DFT results

Within r2SCAN, a neutral Cu-on-Ag antisite in W2Ag2CuAl3 (P4mm) (32-atom cell) is found to have an average outward displacement of the defect's nearest neighbors of -0.047 Å and a maximum host-atom displacement of 0.059 Å.
The neutral Pt vacancy in MoPt2 (Cmcm) (periodic cell with 36 atoms) was studied in r2SCAN, where its average outward displacement of the defect's nearest neighbors equals -0.044 Å and its maximum host-atom displacement equals 0.100 Å.
Within r2SCAN, a neutral Zr-on-Pd antisite (site 1 of 4) in YZr2Pd9 (P4/mmm) (24-atom cell) is found to have an average outward displacement of the defect's nearest neighbors of 0.012 Å and a maximum host-atom displacement of 0.039 Å.
Within r2SCAN, neutral antisite Ge on the Si sublattice in Sn2GeSi (P63mc) (periodic cell with 32 atoms) is found to have an average outward displacement of the defect's nearest neighbors of 0.044 Å and a maximum host-atom displacement of 0.045 Å.
The neutral Co vacancy (8-fold site) in Co5Si3 (P63/mcm) (periodic cell with 32 atoms) was studied in PBEsol, where its average outward displacement of the defect's nearest neighbors equals -0.084 Å and its maximum host-atom displacement equals 0.101 Å.
The neutral N vacancy (site 4 of 6) in TiNb2V3N6 (P1) (periodic cell with 36 atoms) was studied in PBEsol, where its average outward displacement of the defect's nearest neighbors equals -0.050 Å and its maximum host-atom displacement equals 0.252 Å.
The neutral Zr vacancy (3-fold site) in Zr8N2O (C2/m) (periodic cell with 33 atoms) was studied in r2SCAN, where its average outward displacement of the defect's nearest neighbors equals 0.165 Å and its maximum host-atom displacement equals 0.208 Å.
Neutral antisite Ta on the Nb sublattice in Ta6Nb2CN3 (P2/m) (periodic cell with 24 atoms) was studied in r2SCAN, where its average outward displacement of the defect's nearest neighbors equals -0.022 Å and its maximum host-atom displacement equals 0.026 Å.
Within r2SCAN, a neutral Ir vacancy (9-fold site) in ScTiIr (P31m) (27-atom cell) is found to have an average outward displacement of the defect's nearest neighbors of 0.038 Å and a maximum host-atom displacement of 0.154 Å.
Within r2SCAN, neutral antisite Si on the C sublattice (site 4 of 8) in W3Si5C8 (Cm) (periodic cell with 32 atoms) is found to have an average outward displacement of the defect's nearest neighbors of 0.301 Å and a maximum host-atom displacement of 0.919 Å.
Neutral antisite Pb on the Cr sublattice in K2PbCr2O8 (R-3m) (periodic cell with 26 atoms) was studied in r2SCAN, where its average outward displacement of the defect's nearest neighbors equals 0.354 Å and its maximum host-atom displacement equals 0.499 Å.
Within r2SCAN, the neutral La vacancy in LaZn4 (Cmcm) (periodic cell with 30 atoms) is found to have an average outward displacement of the defect's nearest neighbors of -0.017 Å and a maximum host-atom displacement of 0.132 Å.
A neutral Hf vacancy in Hf3S5Te (P31m) (54-atom cell) was studied in r2SCAN+D3(BJ) (remark: doubtful: the cell, or its vacuum, may be too small for this result), where its average outward displacement of the defect's nearest neighbors equals 0.160 Å and its maximum host-atom displacement equals 0.935 Å.
Neutral antisite Ti on the Ir sublattice in HfTiIr4Zn2 (P4/mmm) (periodic cell with 32 atoms) was studied in r2SCAN, where its average outward displacement of the defect's nearest neighbors equals 0.005 Å and its maximum host-atom displacement equals 0.144 Å.
Within r2SCAN, a neutral Ge vacancy (site 4 of 6) in Sn3Ge7Si2 (C2) (36-atom cell) is found to have an average outward displacement of the defect's nearest neighbors of -0.498 Å and a maximum host-atom displacement of 2.150 Å.
Within r2SCAN, the neutral Ta vacancy (8-fold site) in Ta8Cr (I4/mmm) (periodic cell with 27 atoms) is found to have an average outward displacement of the defect's nearest neighbors of -0.114 Å and a maximum host-atom displacement of 0.124 Å.